Computed values

Calculations on InNb4SiC2 [P-6m2, hexagonal] with HISS yield an average DOS within approximately ±0.2 eV of the Fermi level of 0.320 states/eV per atom.

Calculations on HfRuRhAl [F-43m, no. 216] with PET-OMAD-S (machine-learned potential) (remark: without LO-TO splitting) yield a top zone-centre optical mode of 286 cm-1.

With rSCAN, we obtain for HfMnAu$_4$ [P4/mmm, no. 123] (P = 16 GPa) a total magnetic moment per atom of 0.68 Bohr magnetons per atom.

Calculations on BaPbTe$_2$ [R-3m, no. 166] with HISS yield a calculated E$_g$^dir of 2.413 eV.

Calculations on Ge$_3$SeTe$_2$ [C2/c, no. 15] with MS2 yield a calculated E$_g$^dir of 0.310 eV.

Calculations on CoSi [Pnma, no. 62] with HISS yield a calculated VBM–CBM gap of 0.00 eV.

With HISS, we obtain for PbGe2Si2 [R3m] (on the lattice of SnGe2Si2) (remark: doubtful) a calculated VBM–CBM gap of 0.35 eV.

With r2SCAN+D3(BJ), we obtain for Sn$_3$PtS$_4$Se$_4$ [P3m1, no. 156] a calculated E$_g$^dir of 1.440 eV.

With vdW-DF-C09, we obtain for BaSrMgB2O6 [Cm] an electron effective mass of 0.48 m_0.

Calculations on SnZr$_3$STe$_7$ [P3m1, no. 156] with r2SCAN+rVV10 yield a lowest ω$_{opt}$(Γ) (< 0 if imaginary) of 13.91 cm-1.

Calculations on Sc$_2$InAlN$_4$ [P2/m, no. 10] with PBEsol (remark: without LO-TO splitting) yield a top zone-centre optical mode of 679 cm-1.

Calculations on Pd2PtCu [P4/mmm] (on the lattice of Pd2PtAu) with PBEsol yield an average DOS within approximately ±0.2 eV of the Fermi level of 1.631 states/eV per atom and an average v$_F$ of 2.425 10⁵ m/s.

With r2SCAN, we obtain for CoCu2In [P4/mmm] a calculated VBM–CBM gap of 0.00 eV.

Calculations on rocksaline MgMoN$_2$ ((11-20) plane strained biaxially by +0.8%) with r2SCAN yield an out-of-plane strain normal to (11-20) of -0.350 %.

With MACE-MPA-0 (machine-learned potential), we obtain for FeRhNi$_4$ [Amm2, no. 38] a bulk modulus B$_0$ of 199 GPa.

Calculations on Na$_2$HgBr$_4$ [Cmmm, no. 65] with r2SCAN yield a static ε$_r$ of 7.5.

With r2SCAN, we obtain for HgBiAs [P3m1, no. 156] a cell volume per atom of 29.1 Å³ per atom.

Calculations on hcp Ni [P6$_3$/mmc, no. 194] with r2SCAN+SOC yield an average DOS within approximately ±0.2 eV of the Fermi level of 1.502 states/eV per atom, a max. atomic spin moment m$_s$ of 0.695 μ_B and a largest absolute orbital contribution to an atom's magnetic moment of 0.049 μ_B. In experiments on Ni (fcc, Fm-3m), the ordered moment is 0.6 μB (for Ni, 0 K, neutron diffraction).

With PET-OMAD-S (machine-learned potential), we obtain for BaSr$_3$Ni$_4$Si$_4$ [I4mm, no. 107] ((100) plane strained biaxially by +1.5%) (remark: without LO-TO splitting) a top zone-centre optical mode of 358 cm-1.

Calculations on HfPtAg$_2$ [I4/mmm, no. 139] with r2SCAN yield a calculated VBM–CBM gap of 0.00 eV.

With LDA (VWN), we obtain for SnBi4Se7 [P-3m1] (remark: doubtful: the gap is so narrow that the bands may be inverted) an electron effective mass of 0.13 m_0.

With WC, we obtain for D022 NbPd$_3$ a lowest ω$_{opt}$(Γ) (< 0 if imaginary) of 152.0 cm-1.

Calculations on CuScCl$_4$ [I-4, no. 82] with HSE06 yield a calculated VBM–CBM gap of 4.04 eV.

Calculations on Rb$_2$ZnBr$_4$ [I4/mmm, no. 139] with G0W0+BSE yield an E$_b$^exc of the direct-exciton ground state of 0.865 eV, an E$_{opt}$ (first bright exciton) of 4.446 eV and a real part of the complex refractive index at 589 nm with excitonic effects of 1.807.